Simulation summary

crystal & space group & system & theory & remark & result \\
\hline
Sn$_{2}$GePb & P-6m2, #187 & - & MS2 & - & density of electronic states g(E) within roughly 0.2 eV on either side of the Fermi level 0.174 states/eV per atom \\
C$_{26}$H$_{16}$Se$_{2}$ & P2/c, #13 & - & rVV10 & - & ΔH$_{f}$ 0.0 eV atom⁻¹ \\
eta2-CuAl & C2/m, #12 & - & GGA-PBEsol & - & density of electronic states g(E) within roughly 0.2 eV on either side of the Fermi level 0.206 states/eV per atom \\
C$_{6}$H$_{2}$F$_{4}$O$_{2}$ & P2$_{1}$/c, #14 & +3% biaxial strain in the (010) plane, other dimensions held & MS1 & doubtful & orientationally averaged effective hole mass (harmonic average) 8.044 m_0 \\
HgPbSSe & Cm, #8 & - & GGA-PBEsol & - & lattice constant a 14.18 Å; b lattice parameter 4.144 Å; c-axis lattice parameter 7.007 Å; ρ 8.539 g/cm³; mean nearest-neighbour distance 2.674 Å; β (conventional cell) 101.4 ° \\
WYN$_{3}$ & P2$_{1}$/m, #11 & - & GGA-PBEsol & - & ΔH$_{f}$ -1.1 eV atom⁻¹ \\
Ni$_{4}$Ge & P-1, #2 & - & GGA-PBEsol & - & density of electronic states g(E) within roughly 0.2 eV on either side of the Fermi level 1.091 states/eV per atom \\
Ga$_{2}$MoTi$_{3}$ & Cmmm, #65 & - & r²SCAN & - & ΔH$_{f}$ -0.5 eV atom⁻¹ \\